2H-MoS2 (P63/mmc), B on Mo's site / HSE06 (remark: not checked against measurements) / most positive thermodynamically stable charge state 0.00 e / lowest stable charge state -2 e
hydroxylated monoclinic ZrO2(-111), with 4.5 bridging OH per nm², reaction C4H10O3P* + H2 → BuPO3H2 + H* at a full inhibitor layer of butylphosphonic acid (bound by BuPO3H2 + OH* → PC4H10O3* + H2O; 4.5 per nm²), 1.33 nm² cell, gas at 10 Pa / transition-state theory on rev-vdW-DF2//r²SCAN+rVV10 (remark: r2SCAN+rVV10 missed its lab check on layers' densities and losses; an unconfirmed saddle; the reference surface relaxed to a lower form; the saddle may be that of another motion; with estimated vibrations) / Arrhenius activation energy at 250 °C, relative to the adsorbed state 2.64 eV / log10 of the forward rate constant from the adsorbed state (s⁻¹) at 250 °C -14.8 / log10 of the reactive uptake coefficient at 250 °C -28.1
amorphous In-Ga-Zn-O (In:Ga:Zn = 3:1:2), In atom (bonded to 5 O and 1 H; to 6 O without the defect; 1.88 Å from the defect) at interstitial H (charge -1; as H on metal; nearest metals Zn at 1.8 Å, In at 1.9 Å, Zn at 2.5 Å, In at 2.7 Å and Ga at 3.3 Å) / r²SCAN (remark: not checked against measurements; a learned potential made the glass; usually not the lowest form at this charge; includes a lasting rearrangement of the glass; without the cell's charged background, about 0.2 eV higher per unit of positive charge; with the core hole its sign may differ) / In 1s XPS binding energy shift (initial-state approximation) referenced to the mean of all In sites in the defect-free film -0.11 eV / initial-state chemical shift of the In 1s XPS binding energy from the same atom's defect-free value 0.14 eV
gas-phase reaction AlMe3 + HF → AlMe2F + CH4 / transition-state theory on ωB97M(2)//PBE0-D3(BJ) (remark: not checked against measurements; the reactants first form a complex; the barrier from the reactants' complex may be much higher) / log10 of the reaction frequency per molecule (s⁻¹) in 100 Pa of co-reactant at 200 °C 5.2 / log10 of the reaction frequency per molecule (s⁻¹) in 100 Pa of co-reactant at 300 °C 4.8 / log10 of the reaction frequency per molecule (s⁻¹) in 100 Pa of co-reactant at 400 °C 4.6
thorium at the coincidence-lattice interface of iridium (111) with the nitrogen-terminated (0001) face of WC-type TaN, 1 solute per 1.02 nm², 16:13 surface unit cell match, twist angle 13.9°, TaN strain 2.7% and 2.7% / PBEsol (remark: not checked against measurements; an idealized interface, with no sites tried inside the TaN) / segregation energy at the most stable site, relative to a substitutional site in bulk Ir (negative = favorable segregation) -5.08 eV
third transition state in the aqueous cleavage of the Ge-O bond of Ge(OH)2F-OGe(OH)3 (a cluster model of GeO2) by F⁻, 3 further explicit waters, etchant at 1 mol/L, associative path; at this point: 2 H transfers / ωB97M-V/SMD//B3LYP-D4 / Ge–O(leaving group) Wiberg bond index 0.42 / IAO net charge q(Ge) of the central atom 1.73 e / charge of the departing O atom in the intrinsic atomic orbital basis -0.89 e
single gas-phase pair of neutral C and Lu atoms, lowest electronic state found, relative to the separated-atom limit / scalar-relativistic Hartree-Fock (remark: not checked against measurements) / E_int at R = 0.2 Å 6865.2 eV / E_int at R = 0.25 Å 4159.6 eV / E_int at R = 0.3 Å 2704.6 eV / E_int at R = 0.35 Å 1827.2 eV / E_int at R = 0.4 Å 1263.7 eV / E_int at R = 0.45 Å 895.2 eV
initially bare NiSi(010), in the setting Pnma, whose b is the shortest axis, after adsorbing 14.2 Br per nm², reaction Br(g) → Br(surface), 1.13 nm² cell / rev-vdW-DF2//r²SCAN+rVV10 (remark: not checked against measurements; a rebuilt layer, which a real surface needn't reach; the starting surface has a lower form) / mean ΔE_rxn from zero up to this coverage -2.51 eV
HfO2 (polar orthorhombic Pca2₁) doped with Al on 6.25% of the cation sublattice and charge-balanced by vacancies on 1.56% of O sites, film orientation (111), +1% biaxial strain, single quasi-random Hf30Al2O63 supercell, lowest unconstrained path located for switching 32 formula units / HSE06 on r²SCAN+rVV10 geometries / calculated E_g (at the transition state) 5.7 eV
low-density amorphous InGaZnO4 (5.53 g/cm³), Zn atom (bonded to 4 O; 3.50 Å from the defect) at interstitial H (charge -1; as H on metal; nearest metals Ga at 1.6 Å, Zn at 2.0 Å, Ga at 2.6 Å, Zn at 3.1 Å and In at 3.2 Å) / LAK on r²SCAN geometries (remark: such values missed their lab check; a learned potential made the glass; usually not the lowest form at this charge) / C_Q (e²qQ/h) of ⁶⁷Zn 26.9 MHz
wurtzite Al0.67Sc0.33N doped with 16.7% Y on the cation sites, (0001) film, -3% biaxial strain, one Al24Sc16Y8N48 SQS / r²SCAN+rVV10 (remark: not checked against measurements) / c-axis longitudinal speed of sound under open-circuit conditions 8.07 km s⁻¹
Ti5Si3 (P63/mcm), anti-site disordering, degree of long-range order η = 0.76, 1 for perfect order, 0 for a random alloy / LDA on PBEsol geometries / g(E_F), electronic density of states per atom at the Fermi level 0.81 states/(eV atom) / E − E_perfect per atom 0.228 eV/atom
bare RuAl(110) surface, surface Ru atom (bonded to 6 Al and 4 Ru, and to C of the adsorbate; 0.1 Å above the adsorbate-free surface's top heavy atom; Ru-Al 2.54 to 2.64 Å, Ru-Ru 2.92 to 3.11 Å, Ru-adsorbate C 2.29 Å) beside reacted W(CO)6 (split into C4O4W (on Al and Ru) and 2 × CO (on Ru)), surface coverage 1.00 nm⁻² / RPBE ΔSCF on r²SCAN+rVV10 geometries (remark: its lab check passed, but had no case like this; its calibration, in a metal, may not carry over; other products may be lower) / Fermi-referenced Ru 3d5/2 XPS binding energy calibrated to a single measured peak 278.63 eV
ligand exchange reaction [Fe(H2O)6]³⁺ + C3H6NO2⁻ → [Fe(C3H7NO2)(OH)(H2O)4]²⁺ + H2O in water, ligand, in any protonation state: L-alaninate / PBE0-D3(BJ)/SMD//B3LYP-D4 with 12 explicit outer waters (remark: the same calculation in ωB97M-V/SMD missed its lab check; the method's mean absolute error on like measurements is 2.2 log units) / log K for binding at 25 °C 9.6
amorphous Al2O3 bearing 7.2 OH groups per square nanometer, C atom (bonded to 2 H and 2 F) of intact adsorbed CH2F2, surface coverage 0.90 nm⁻² / PBEsol ΔSCF on r²SCAN+rVV10 geometries (remark: not checked against measurements; one small patch, and a learned potential made the glass; the surface is metastable, as it has a lower form; less sure, as electrons probably drifted into a level that the hole pulls down) / C 1s core-electron binding energy shift (ΔCEBE) from C attached to 2 H and 2 F in an isolated CH2F2 molecule -0.68 eV
intact In–O bond near the amorphous HfO2/amorphous In3GaZn2O8 interface, 2.3 Å into the amorphous In3GaZn2O8 from interface 1, total charge 0, reaction: among the atoms of In-O + HF, a step that breaks O-H and forms O-H / r²SCAN (remark: one path at one site in one model; a more direct path may be much lower; not checked against measurements) / energy barrier from the initial state to the transition state 1.51 eV / reverse reaction barrier 1.11 eV
adsorbed Ta(CH3O)(NH) on ε-TaN(10-11) (N termination) / optB88-vdW//rev-vdW-DF2 (remark: the same calculation in rev-vdW-DF2 missed its lab check) / reaction energy of formation from solid tantalum and the gases CH4, H2O, NH3 and H2 -2.16 eV
gas-phase ion-pair formation e⁻ + nOctSH → CH3CH2CH2CH2CH2CH2CH2CH2⁺ (rearranged) + SH⁻ + e⁻, parent molecule: 1-octanethiol / CCSD(T)//ωB97X-D3(BJ) (remark: not checked against measurements) / reaction threshold energy from thermochemistry at 0 K 7.75 eV
the gas-phase dissociative electron attachment e⁻ + CHF2CN → CF2CN + H⁻, parent molecule: difluoroacetonitrile / r²SCAN-D4//ωB97X-D3(BJ) (remark: not checked against measurements) / reaction threshold energy from thermochemistry at 0 K 3.07 eV
Rh (Fm-3m), uniaxial tension along [100] superimposed on a constant hydrostatic pressure of 4 GPa, other stress components relaxed, stress and strain relative to the hydrostatic state / r²SCAN (remark: run without spin, though a magnetic state lies lower at the highest stress) / transverse strain perpendicular to the loading direction and to [010] at 1% tensile strain -0.3 % / transverse strain perpendicular to the loading direction and to [010] at 2.5% tensile strain -0.7 % / transverse strain perpendicular to the loading direction and to [010] at 5% tensile strain -1.4 % / transverse strain perpendicular to the loading direction and to [010] at 7.5% tensile strain -2.0 % / transverse strain perpendicular to the loading direction and to [010] at 10% tensile strain -2.5 %
tetragonal rutile SnO2, V_O-V_O associate, charge +2, atom: Sn with 4 O at 2.05 to 2.06 Å, 2.1 Å from the defect / PBEsol ΔSCF on r²SCAN geometries (remark: such values missed their lab check, which had only other elements) / Sn 3d BE shift vs. pristine crystal 0.64 eV
the reaction Mo(NH)F* → MoF* + NH* on Mo/N-terminated β-Mo2N(001) / harmonic transition-state theory on r²SCAN+rVV10//rev-vdW-DF2 (remark: the same calculation in rev-vdW-DF2 missed its lab check on barriers; the barrier may be far too high, as the path may not begin at the reactant's lowest pose) / base-10 logarithm of the forward reaction rate constant in s⁻¹ at 200 °C -0.2 / base-10 logarithm of the forward reaction rate constant in s⁻¹ at 300 °C 2.3 / base-10 logarithm of the forward reaction rate constant in s⁻¹ at 400 °C 4.0 / log10 k_b (s⁻¹ per site, unit coverages) at 300 °C 7.1
BH3* → BH2* + H* on Mo(110) precovered with 10.7 F/nm², slab area 1.12 × 10⁻¹⁴ cm² per cell / rev-vdW-DF2 (remark: the layer has a lower arrangement that the search missed; the layer rearranges into a higher form than its reference, and a lower one may exist) / B-H bond length in the transition state (breaking bond) 1.84 Å / magnitude of the TS imaginary frequency with the slab atoms held fixed 629 cm-1 / net Bader charge of the adsorbate at the transition state -0.78 e / ΔZPE‡ (forward) -0.07 eV
the reaction SiClF* → SiF* + Cl* on Si-terminated PtSi(011) (axes b < a < c) / harmonic transition-state theory on rev-vdW-DF2 (remark: this method missed its lab check on barriers) / base-10 logarithm of the forward reaction rate constant in s⁻¹ at 200 °C 7.9 / base-10 logarithm of the forward reaction rate constant in s⁻¹ at 300 °C 8.7 / base-10 logarithm of the forward reaction rate constant in s⁻¹ at 400 °C 9.3 / log10 k_b (s⁻¹ per site, unit coverages) at 300 °C 5.3
bare CoSi2(111), ending in a Si-Co-Si trilayer, surface Co atom (bonded to H and 7 Si; 0.6 Å below the adsorbate-free surface's top heavy atom) beside reacted SiH2(NHtBu)2 (split into C8H21N2Si (on Co and Si) and H (on Co and Si)), coverage 0.91 per nm² / RPBE ΔSCF on r²SCAN+rVV10 geometries (remark: its lab check passed, but had no case like this; its calibration, in a metal, may not carry over; other products may be lower) / Fermi-referenced Co 2p3/2 XPS binding energy calibrated to a single measured peak 778.54 eV
single Ir adatom at an Mg-substituted A-type step of Ir(111), with every second edge atom replaced by Mg / PBEsol (remark: the same calculation in r2SCAN+rVV10 missed its lab check on barriers; the adatom is metastable, as it's lower once it enters or rearranges the surface; the added element's arrangement is assumed) / diffusion barrier for hops on the terrace above the step 0.564 eV / barrier to adatom hopping along the ascending step edge, on the lower terrace side 1.456 eV / E_a for step descent by hopping (initial state at the upper step edge) 1.260 eV / Ehrlich–Schwöbel barrier via hopping (saddle-point energy at the step minus that on the terrace) 0.379 eV / E_ex for descent of the step (from the upper edge) 0.264 eV / Ehrlich–Schwöbel barrier via atomic exchange (saddle-point energy at the step minus that on the terrace) -0.618 eV
a Si dangling bond (backed by three Si) near the interface of Al2O3 on Si(001), 0.9 Å into the Si from interface 1, the upper (001) face of Si against Al2O3, total charge 0, reaction: Si-H + H2O → Si-OH + H2 / HSE06 (remark: one path at one site in one model; a route with other bond changes is lower; an end point may not be fully relaxed; more than one step, with one saddle converged; not checked against measurements) / energy barrier from the initial state to the transition state 0.63 eV
polar orthorhombic (Pca21) HfO2 with uncompensated vacancies on 1.56% of the O sites, stress-free, Hf32O63 cell / HSE06 on r²SCAN+rVV10 geometries (remark: not checked against measurements) / calculated E_g (counting any defect levels) 2.8 eV
pristine ruthenium (0001) substrate, C atom (in C8H10O2Ru; bonded to 3 H and C; one of 2 alike) of the adsorbed product of the step Ru(dmbd)(CO)3 → Ru(dmbd)(CO)2* + CO* (dmbd = 2,3-dimethylbutadiene), surface coverage 0.99 nm⁻² / r²SCAN ΔSCF on r²SCAN+rVV10 geometries (remark: not checked against measurements; the product may have lower forms) / initial-state part of the C 1s shift (relative to C bonded to 3 H and C in gaseous Ru(dmbd)(CO)3, after adding the adsorbate-free surface's work function) 0.16 eV
adsorbed CHOH on Cu(111) / rev-vdW-DF2 / q_Bader(ads) -0.17 e / adsorption-induced work function shift Δφ for a surface area of 0.9 nm² per adsorbate -0.11 eV / harmonic ν_max of the adsorbate 3393 cm-1
amorphous gallium zinc oxide with an atomic Ga:Zn ratio of 2:1, Zn atom (neighbours O at 1.95, 1.96, 1.97, 2.11 and 2.50 Å; nearest metal Zn at 2.90 Å; 4.11 Å from the defect) at an O vacancy (charge +1; the missing O was bonded to 2 Ga and 2 Zn; nearest metals Ga at 1.8 Å, Zn at 2.1 Å, Ga at 2.4 Å, Zn at 2.5 Å and Ga at 3.4 Å) / r²SCAN (remark: a learned potential made the glass; this form is never the stable one in HSE06) / integrated s spin density within the atom's PAW sphere 0.003 electrons / p-electron spin moment of the atom within its PAW sphere 0.003 electrons / spin-up minus spin-down d occupation in the atom's PAW sphere 0.002 electrons
m-HfO2, V_Hf center, charge -3, spin 1/2, about C1 symmetry, nucleus: O with 4 Hf at 2.17 to 2.29 Å and 1 O at 2.20 Å, 2.2 Å from the atom with the most spin / HSE06 (remark: this charge is never the stable one) / atomic p spin population ρ_p (PAW sphere) 0.169 electrons